interphase-boundary diffusion of F along coincidence-matched Rh(111)/β-Si₃N₄(0001), 25:3 heterointerface supercell, azimuthal angle 30°, misfit strain of 2% and 2% accommodated in Si₃N₄
functional: RPBE
remark: the same calculation in r2SCAN missed its lab check; an idealized interface
energy penalty for substitutional occupancy by F relative to its most stable state there: 0.08 eV
relative stability of the F_Rh–V_Rh pair (energy above the most stable F state there): 0.00 eV